Simulation summary

crystal & theory & remark & result \\
\hline
CH$_{3}$NH$_{2}$(ads) → CH$_{3}$NH(ads) + H(ads) on the W(110) surface & optB88-vdW//rev-vdW-DF2 & not checked against measurements & reaction energy E$_{rxn}$, non-interacting separate adsorbates -0.79 eV \\
the reaction Ta(NH3)I* → Ta(NH3)* + I* on N-terminated ε-TaN(10-11) & harmonic transition-state theory on rev-vdW-DF2 & this method missed its lab check on barriers & log10(k$_{1}$/s⁻¹), forward step, T = 200 °C 9.9; log10(k$_{1}$/s⁻¹), forward step, T = 300 °C 10.3; log10(k$_{1}$/s⁻¹), forward step, T = 400 °C 10.6; log10 of the backward rate constant in site⁻¹ s⁻¹ at 300 °C and unit coverages 10.1 \\
the gas-phase dissociative ionization e⁻ + Hf(NMe2)(OMe) → Hf(NMe2)⁺ + OCH3 + 2 e⁻ & PBE0-D3(BJ)//ωB97X-D3(BJ) & not checked against measurements & 0 K thermochemical limit for the reaction 10.86 eV \\
*Ti(NH$_{2}$)I$_{2}$ → *Ti(NH)I$_{2}$ + *H on the N/Ti-terminated TiN(100) facet & harmonic transition-state theory on rev-vdW-DF2 & this method missed its lab check on barriers & log10(k$_{1}$/s⁻¹), forward step, T = 200 °C 4.1; log10(k$_{1}$/s⁻¹), forward step, T = 300 °C 5.6; log10(k$_{1}$/s⁻¹), forward step, T = 400 °C 6.7; log10 of the backward rate constant in site⁻¹ s⁻¹ at 300 °C and unit coverages 7.6 \\